Calculations on La6Ag5Ga (Immm) with r2SCAN yield an imaginary part of the dielectric constant due to interband transitions at 3 eV of 8.2 and an imaginary part of the dielectric constant due to interband transitions at 5 eV of 6.2.

With r2SCAN, we obtain for Y2MgCu2 (Immm) an imaginary part of the dielectric constant due to interband transitions at 0.5 eV of 50, an imaginary part of the dielectric constant due to interband transitions at 0.75 eV of 39, an imaginary part of the dielectric constant due to interband transitions at 1 eV of 36, an imaginary part of the dielectric constant due to interband transitions at 1.25 eV of 27, an imaginary part of the dielectric constant due to interband transitions at 1.5 eV of 22 and an imaginary part of the dielectric constant due to interband transitions at 2 eV of 12.

With r2SCAN, we obtain for Y2Rh4Ga3Ge (P-4m2) an imaginary part of the dielectric constant due to interband transitions at 3 eV of 9.7 and an imaginary part of the dielectric constant due to interband transitions at 5 eV of 6.7.

Calculations on ThCd2Sn (P4/mmm) with r2SCAN yield an imaginary part of the dielectric constant due to interband transitions at 0.5 eV of 65, an imaginary part of the dielectric constant due to interband transitions at 0.75 eV of 48, an imaginary part of the dielectric constant due to interband transitions at 1 eV of 33, an imaginary part of the dielectric constant due to interband transitions at 1.25 eV of 29, an imaginary part of the dielectric constant due to interband transitions at 1.5 eV of 28 and an imaginary part of the dielectric constant due to interband transitions at 2 eV of 15.

With r2SCAN, we obtain for Sr3Ag2 (R-3) an imaginary part of the dielectric constant due to interband transitions at 0.5 eV of 70, an imaginary part of the dielectric constant due to interband transitions at 0.75 eV of 45, an imaginary part of the dielectric constant due to interband transitions at 1 eV of 26, an imaginary part of the dielectric constant due to interband transitions at 1.25 eV of 19, an imaginary part of the dielectric constant due to interband transitions at 1.5 eV of 14 and an imaginary part of the dielectric constant due to interband transitions at 2 eV of 6.7.

With r2SCAN, we obtain for ScHfAl2 (P4/mmm) an imaginary part of the dielectric constant due to interband transitions at 0.5 eV of 25, an imaginary part of the dielectric constant due to interband transitions at 0.75 eV of 22, an imaginary part of the dielectric constant due to interband transitions at 1 eV of 37, an imaginary part of the dielectric constant due to interband transitions at 1.25 eV of 27, an imaginary part of the dielectric constant due to interband transitions at 1.5 eV of 17 and an imaginary part of the dielectric constant due to interband transitions at 2 eV of 19.

Calculations on Sr2AlGe (Amm2) with r2SCAN yield an imaginary part of the dielectric constant due to interband transitions at 3 eV of 11 and an imaginary part of the dielectric constant due to interband transitions at 5 eV of 5.8.

Calculations on LaRu3B2 (P6/mmm) with r2SCAN yield an imaginary part of the dielectric constant due to interband transitions at 3 eV of 17 and an imaginary part of the dielectric constant due to interband transitions at 5 eV of 9.0.

With r2SCAN, we obtain for ZrCo2Ge2 (I4/mmm) an imaginary part of the dielectric constant due to interband transitions at 0.5 eV of 62, an imaginary part of the dielectric constant due to interband transitions at 0.75 eV of 38, an imaginary part of the dielectric constant due to interband transitions at 1 eV of 29, an imaginary part of the dielectric constant due to interband transitions at 1.25 eV of 21, an imaginary part of the dielectric constant due to interband transitions at 1.5 eV of 16 and an imaginary part of the dielectric constant due to interband transitions at 2 eV of 14.

Calculations on Zr4ON3 (Cmmm) with r2SCAN yield an imaginary part of the dielectric constant due to interband transitions at 0.5 eV of 78, an imaginary part of the dielectric constant due to interband transitions at 0.75 eV of 51, an imaginary part of the dielectric constant due to interband transitions at 1 eV of 47, an imaginary part of the dielectric constant due to interband transitions at 1.25 eV of 34, an imaginary part of the dielectric constant due to interband transitions at 1.5 eV of 23 and an imaginary part of the dielectric constant due to interband transitions at 2 eV of 9.6.

Calculations on Au2SnGe (R-3m) with r2SCAN yield an imaginary part of the dielectric constant due to interband transitions at 0.5 eV of 34, an imaginary part of the dielectric constant due to interband transitions at 0.75 eV of 24, an imaginary part of the dielectric constant due to interband transitions at 1 eV of 19, an imaginary part of the dielectric constant due to interband transitions at 1.25 eV of 20, an imaginary part of the dielectric constant due to interband transitions at 1.5 eV of 22 and an imaginary part of the dielectric constant due to interband transitions at 2 eV of 20.

With r2SCAN, we obtain for Hf6NiTe2 (P-62m) an imaginary part of the dielectric constant due to interband transitions at 3 eV of 15 and an imaginary part of the dielectric constant due to interband transitions at 5 eV of 9.6.

Calculations on Tm2Mo3Si4 (P21/c) with r2SCAN yield an imaginary part of the dielectric constant due to interband transitions at 3 eV of 16 and an imaginary part of the dielectric constant due to interband transitions at 5 eV of 10.

With r2SCAN, we obtain for YSc6Zr (P-6m2) an imaginary part of the dielectric constant due to interband transitions at 3 eV of 11 and an imaginary part of the dielectric constant due to interband transitions at 5 eV of 4.0.

With r2SCAN, we obtain for Y2RhPd (P4/mmm) an imaginary part of the dielectric constant due to interband transitions at 0.5 eV of 40, an imaginary part of the dielectric constant due to interband transitions at 0.75 eV of 32, an imaginary part of the dielectric constant due to interband transitions at 1 eV of 25, an imaginary part of the dielectric constant due to interband transitions at 1.25 eV of 19, an imaginary part of the dielectric constant due to interband transitions at 1.5 eV of 13 and an imaginary part of the dielectric constant due to interband transitions at 2 eV of 7.8.

Calculations on Sr2Ca2In2N (I41/amd) with r2SCAN yield an imaginary part of the dielectric constant due to interband transitions at 3 eV of 9.4 and an imaginary part of the dielectric constant due to interband transitions at 5 eV of 4.7.